We ran DFT (LDA) on TaV2W3 (space group Amm2, no. 38) (with the lattice vectors of TaNb2W3) and found that its N(E) within ~0.2 eV of E_F is 0.965 states/eV per atom. When B11 TiAg (space group P4/nmm) (+0.8% uniaxial strain along [110]) is calculated with DFT-HSE06, the N(E) within ~0.2 eV of E_F is 0.303 states/eV per atom, the Fermi-surface average of v_F is 4.319 10⁵ m/s, the energy relative to the unstrained structure is 0.064 meV per atom and the uniaxial stress (tension positive) is 0.339 GPa. When IrSnSe4 (space group C2/m) (+0.8% biaxial strain in the (100) plane) is calculated with rVV10, the N(E) within ~0.2 eV of E_F is 0.682 states/eV per atom, the energy relative to the unstrained structure is 1.234 meV per atom and the ⟨σ_∥⟩ (tension positive) is 1.026 GPa. We ran WC on PtNi2Si2 (space group P4/mbm) and found that its N(E) within ~0.2 eV of E_F is 0.163 states/eV per atom. We ran WC on Ru2ScZr (space group Fm-3m, no. 225) and found that its N(E) within ~0.2 eV of E_F is 0.409 states/eV per atom and its Fermi-surface average of v_F is 6.837 10⁵ m/s. When AlAsBi3Ga3 (space group Pmm2, no. 25) is calculated with DFT-HSE06, the N(E) within ~0.2 eV of E_F is 0.011 states/eV per atom. We ran r2SCAN+rVV10 on L12 NbRh3 and found that its N(E) within ~0.2 eV of E_F is 0.522 states/eV per atom and its Fermi-surface average of v_F is 5.510 10⁵ m/s. When GeS3TeZr (space group P3m1, no. 156) is calculated with rVV10, the N(E) within ~0.2 eV of E_F is 0.219 states/eV per atom, the isotropic shear modulus μ (Hill approximation) is 15.13 GPa, the E_Hill is 39.74 GPa, the c11 is 87.12 GPa, the c12 is 36.59 GPa and the c13 is 15.28 GPa.